formula & symmetry & case & functional & remark & substitution energy [eV] \\
\hline
orthorhombic Ca2PtO4 & Pbam, no. 55 & S dopant on an O site (next to 2 Pt), 1 in 16 & HSE06 & - & 1.6 \\
gamma-titanium aluminide & P4/mmm, no. 123 & Fe dopant on an Al site, 1 in 16 & PET-OMat-S (machine-learned potential) & - & 0.7 \\
1T-hafnium ditelluride & - & Gd dopant on a Hf site, 1 in 9 & r²SCAN+D3(BJ) & - & -0.8 \\
beta-diniobium carbide & P-31m, no. 162 & Mn dopant on a Nb site, 1 in 18 & LDA & doubtful: it includes the strain energy of another functional's geometry & 1.5 \\
tetragonal LaLuCu2O2Se2 & P4mm, no. 99 & P dopant on a Se site (site 2 of 2), 1 in 8 & HSE06 & doubtful: it includes the strain energy of another functional's geometry & 1.7 \\
A-site-ordered spinel CuInCr4S8 & - & Cl dopant on a S site (next to 3 Cr and 1 In), 1 in 16 & r2SCAN & - & 0.6 \\
orthorhombic HfPd & Cmcm, no. 63 & Ag dopant on a Pd site, 1 in 12 & PBEsol & - & 1.6 \\
3C-gallium phosphide & - & Cu dopant on a Ga site, 1 in 27 & vdW-DF-C09 & doubtful: it includes the strain energy of another functional's geometry & 1.9 \\
orthorhombic Ca2Ga2O5 & Ima2, no. 46 & Mn dopant on a Ca site, 1 in 8 & r2SCAN & - & 3.4 \\
hexagonal NbN (niobium nitride) & P-62m, no. 189 & Ti dopant on a Nb site (3-fold site), 1 in 18 & r2SCAN & - & -0.9 \\
ZrMn6GaGe5 & P-6m2 & Al substituting for Ge (site 4 of 4), 1 in 15 & PBEsol & - & 0.2 \\
monoclinic YBiO3 & C2/c, no. 15 & Zn dopant on a Bi site, 1 in 8 & HSE06 & - & 1.7 \\
Sc2GaAlN4 & P2/m & Sn substituting for Al, 1 in 4 & HSE06 & - & 4.8 \\
HfRuGa5 & P4/mmm & Sc substituting for Hf, 1 in 4 & PET-MAD-S 1.6 (machine-learned potential) & - & -0.8 \\
hexagonal zinc metatitanate & - & Mg dopant on a Ti site, 1 in 8 & HSE06 & doubtful: it includes the strain energy of another functional's geometry & 8.0 \\
monoclinic Ag2TeS2Se & Cc, no. 9 & Bi dopant on a Te site, 1 in 8 & LDA & doubtful: it includes the strain energy of another functional's geometry & -0.8 \\
Ba3Sn2O7 & I4/mmm & In substituting for Sn, 1 in 4 & r²SCAN+rVV10 & doubtful: it includes the strain energy of another functional's geometry & 2.4 \\
tetragonal TiNbAl2 & I-4m2, no. 119 & Ge dopant on an Al site (site 1 of 2), 1 in 18 & PBEsol & - & -0.4 \\
hexagonal Mg3RhPd2Ga3 & P-62m, no. 189 & Sn dopant on a Mg site, 1 in 9 & LDA & doubtful: it includes the strain energy of another functional's geometry & 0.4 \\
monoclinic Ir2Ga9 & Pc, no. 7 & Ge dopant on a Ga site (site 4 of 9), 1 in 36 & r²SCAN+SOC & doubtful: it includes the strain energy of another functional's geometry & 0.4 \\
triclinic SrSiO3 (strontium metasilicate) & P-1, no. 2 & Se dopant on an O site (site 7 of 9), 1 in 18 & PBEsol & - & 4.7 \\
tetragonal BaLaCuO4 & I4mm, no. 107 & Zn dopant on a Cu site, 1 in 5 & AM05 & doubtful: it includes the strain energy of another functional's geometry & -1.2 \\
trigonal Pu2Ir & P31m, no. 157 & Al dopant on an Ir site (site 2 of 2), 1 in 9 & PET-OMat-S (machine-learned potential) & - & 1.6 \\
tetragonal AgCuGa4 & P4/mmm, no. 123 & Mg dopant on an Ag site, 1 in 4 & TM & doubtful: it includes the strain energy of another functional's geometry & 0.3 \\
niobium gallium carbide MAX phase & P63/mmc, no. 194 & Sn dopant on a Ga site, 1 in 8 & MACE-MPA-0 (machine-learned potential) & - & 0.5 \\
TaNb3AsP3 & Cm & Sb substituting for P (site 5 of 6), 1 in 12 & r²SCAN-L & doubtful: it includes the strain energy of another functional's geometry & 2.5 \\
trigonal PdSn6Bi2 & P31m, no. 157 & Cd dopant on a Bi site, 1 in 6 & optB88-vdW & doubtful: it includes the strain energy of another functional's geometry & 0.0 \\
tetragonal HfCuAl2 & P4/mmm, no. 123 & Zr dopant on a Hf site, 1 in 8 & PBEsol & - & -0.3 \\
double perovskite Ba2UZnO6 & - & vanadium dopant on a U site, 1 in 4 & GAM & doubtful: it includes the strain energy of another functional's geometry & 5.9 \\
orthorhombic Mg3Zn4O7 & Imm2, no. 44 & In dopant on a Mg site (site 2 of 2), 1 in 6 & r²SCAN+SOC & doubtful: it includes the strain energy of another functional's geometry & 3.6 \\
monoclinic Hf3VZn8 & Cm, no. 8 & Al dopant on a Zn site (site 2 of 4), 1 in 24 & r2SCAN & - & -0.4 \\
orthorhombic AuAg12Sn3 & Amm2, no. 38 & Ga dopant on a Sn site (site 1 of 2), 1 in 6 & PBEsol & - & 0.1 \\